{"compound": "caesium tin iodide (CsSnI3)", "space_group": "Pnma, #62", "method": "r2SCAN+rVV10", "EFG V_zz (Cs) [×10²¹ V/m²]": 2.19, "η_Q(Cs)": 0.23, "magnitude of the Cs quadrupole coupling constant [MHz]": 0.182, "highest ν_NQR(Cs) [MHz]": 0.039, "EFG V_zz (Sn) [×10²¹ V/m²]": 0.81, "η_Q(Sn)": 0.67}
{"compound": "CaAgSn", "space_group": "P-6m2, #187", "method": "r2SCAN", "EFG V_zz (Sn) [×10²¹ V/m²]": 19.8, "η_Q(Sn)": 0.00}
{"compound": "V2Ir3Al", "space_group": "P4/mmm, #123", "method": "r2SCAN", "EFG V_zz (V) [×10²¹ V/m²]": 0.82, "η_Q(V)": 0.42, "magnitude of the V quadrupole coupling constant [MHz]": 1.03, "highest ν_NQR(V) [MHz]": 0.216, "EFG V_zz (Al) [×10²¹ V/m²]": -0.42, "η_Q(Al)": 0.06}
{"compound": "Ti4Ta2Al3C3", "space_group": "C2/c, #15", "method": "r2SCAN", "EFG V_zz (Ta) [×10²¹ V/m²]": 11.5, "η_Q(Ta)": 0.13, "magnitude of the Ta quadrupole coupling constant [MHz]": 884, "highest ν_NQR(Ta) [MHz]": 189}
{"compound": "Nd3Mn4Sn4", "space_group": "Immm, #71", "method": "r2SCAN", "EFG V_zz (Mn) [×10²¹ V/m²]": -2.91, "η_Q(Mn)": 0.36, "magnitude of the Mn quadrupole coupling constant [MHz]": 23.2, "highest ν_NQR(Mn) [MHz]": 6.79}
{"compound": "Sr2BiZnO5", "space_group": "Cmc2_1, #36", "method": "r2SCAN", "EFG V_zz (Bi) [×10²¹ V/m²]": 8.60, "η_Q(Bi)": 0.49, "magnitude of the Bi quadrupole coupling constant [MHz]": 87.7, "highest ν_NQR(Bi) [MHz]": 14.3, "EFG V_zz (Zn) [×10²¹ V/m²]": 8.98, "η_Q(Zn)": 0.22}
{"compound": "BaSbO2F", "space_group": "Cmcm", "method": "r2SCAN", "EFG V_zz (F) [×10²¹ V/m²]": -0.70, "η_Q(F)": 0.34}
{"compound": "Rh2Ta9S6", "space_group": "P-62m, #189", "method": "r2SCAN", "EFG V_zz (Rh) [×10²¹ V/m²]": 14.1, "η_Q(Rh)": 0.00}
{"compound": "YPt2In", "space_group": "P2_1/m, #11", "method": "r2SCAN", "EFG V_zz (Y) [×10²¹ V/m²]": 0.69, "η_Q(Y)": 0.46, "EFG V_zz (In) [×10²¹ V/m²]": -4.38, "η_Q(In)": 0.40, "magnitude of the In quadrupole coupling constant [MHz]": 81.7, "highest ν_NQR(In) [MHz]": 13.4}
{"compound": "ScPtSi2", "space_group": "Pnma", "method": "r2SCAN", "EFG V_zz (Sc) [×10²¹ V/m²]": 1.96, "η_Q(Sc)": 0.54, "magnitude of the Sc quadrupole coupling constant [MHz]": 10.4, "highest ν_NQR(Sc) [MHz]": 2.17}
{"compound": "Tl3HCl4", "space_group": "Pmn2_1, #31", "method": "r2SCAN+rVV10", "EFG V_zz (H) [×10²¹ V/m²]": 0.61, "η_Q(H)": 0.00, "magnitude of the H quadrupole coupling constant [MHz]": 0.042, "highest ν_NQR(H) [MHz]": 0.032}
{"compound": "HfNbSi2As2", "space_group": "P4mm, #99", "method": "r2SCAN", "EFG V_zz (Hf) [×10²¹ V/m²]": -0.84, "η_Q(Hf)": 0.00, "magnitude of the Hf quadrupole coupling constant [MHz]": 68.7, "highest ν_NQR(Hf) [MHz]": 14.7, "EFG V_zz (Nb) [×10²¹ V/m²]": -4.07, "η_Q(Nb)": 0.00}
{"compound": "Na3In3GeO8", "space_group": "R-3m, #166", "method": "r2SCAN", "EFG V_zz (Na) [×10²¹ V/m²]": -0.98, "η_Q(Na)": 0.11, "magnitude of the Na quadrupole coupling constant [MHz]": 2.45, "highest ν_NQR(Na) [MHz]": 1.23, "EFG V_zz (In) [×10²¹ V/m²]": 9.46, "η_Q(In)": 0.06}
{"compound": "BaLa2VN4", "space_group": "Cmcm, #63", "method": "r2SCAN", "EFG V_zz (Ba) [×10²¹ V/m²]": 14.2, "η_Q(Ba)": 0.70, "magnitude of the Ba quadrupole coupling constant [MHz]": 80.9, "highest ν_NQR(Ba) [MHz]": 43.6, "EFG V_zz (La) [×10²¹ V/m²]": -3.51, "η_Q(La)": 0.82}
{"compound": "SbP5", "space_group": "P2_1/m, #11", "method": "r2SCAN", "EFG V_zz (Sb) [×10²¹ V/m²]": -11.5, "η_Q(Sb)": 0.89, "magnitude of the Sb quadrupole coupling constant [MHz]": 151, "highest ν_NQR(Sb) [MHz]": 40.7}
{"compound": "Y3Mg3Cu2Au", "space_group": "P-62m, #189", "method": "r2SCAN", "EFG V_zz (Y) [×10²¹ V/m²]": 1.52, "η_Q(Y)": 0.70, "EFG V_zz (Mg) [×10²¹ V/m²]": 0.35, "η_Q(Mg)": 0.87, "magnitude of the Mg quadrupole coupling constant [MHz]": 1.68, "highest ν_NQR(Mg) [MHz]": 0.455}
{"compound": "ZnTi2Se4", "space_group": "Fd-3m", "method": "r2SCAN", "EFG V_zz (Zn) [×10²¹ V/m²]": 0.00, "EFG V_zz (Ti) [×10²¹ V/m²]": -3.45, "η_Q(Ti)": 0.00, "magnitude of the Ti quadrupole coupling constant [MHz]": 20.6, "highest ν_NQR(Ti) [MHz]": 4.41, "EFG V_zz (Se) [×10²¹ V/m²]": 6.82}
{"compound": "α-MnC2O4·2H2O", "method": "r2SCAN+U+rVV10", "EFG V_zz (Mn) [×10²¹ V/m²]": 4.34, "η_Q(Mn)": 0.74, "magnitude of the Mn quadrupole coupling constant [MHz]": 34.7, "highest ν_NQR(Mn) [MHz]": 9.57, "EFG V_zz (C) [×10²¹ V/m²]": 3.62, "η_Q(C)": 0.29}
{"compound": "Sc5PdIn4", "space_group": "P4/mmm", "method": "r2SCAN", "EFG V_zz (Pd) [×10²¹ V/m²]": 4.10, "η_Q(Pd)": 0.00, "magnitude of the Pd quadrupole coupling constant [MHz]": 65.5, "highest ν_NQR(Pd) [MHz]": 19.6}
{"compound": "C10H10Cl5FeN2", "space_group": "Ama2, #40", "method": "r2SCAN+rVV10", "EFG V_zz (Fe) [×10²¹ V/m²]": 2.97, "η_Q(Fe)": 0.21}
{"compound": "Pb2TiO(SeO3)2ClF", "space_group": "P2_1, #4", "method": "r2SCAN", "EFG V_zz (Ti) [×10²¹ V/m²]": -1.96, "η_Q(Ti)": 0.60, "magnitude of the Ti quadrupole coupling constant [MHz]": 11.7, "highest ν_NQR(Ti) [MHz]": 2.42, "EFG V_zz (Cl) [×10²¹ V/m²]": -2.25, "η_Q(Cl)": 0.38}
{"compound": "MgV3O(PO4)3", "space_group": "P2_1, #4", "method": "r2SCAN+U", "EFG V_zz (Mg) [×10²¹ V/m²]": -0.53, "η_Q(Mg)": 0.51, "magnitude of the Mg quadrupole coupling constant [MHz]": 2.55, "highest ν_NQR(Mg) [MHz]": 0.730}
{"compound": "NaGaS3", "space_group": "P2_1, #4", "method": "r2SCAN", "EFG V_zz (Na) [×10²¹ V/m²]": 0.88, "η_Q(Na)": 0.36, "magnitude of the Na quadrupole coupling constant [MHz]": 2.21, "highest ν_NQR(Na) [MHz]": 1.13, "EFG V_zz (Ga) [×10²¹ V/m²]": -2.50, "η_Q(Ga)": 0.22}
{"compound": "Mg3Ir2PdIn3", "space_group": "P-62m, #189", "method": "r2SCAN", "EFG V_zz (Mg) [×10²¹ V/m²]": 1.27, "η_Q(Mg)": 0.99, "magnitude of the Mg quadrupole coupling constant [MHz]": 6.10, "highest ν_NQR(Mg) [MHz]": 1.62, "EFG V_zz (Pd) [×10²¹ V/m²]": 0.52, "η_Q(Pd)": 0.00}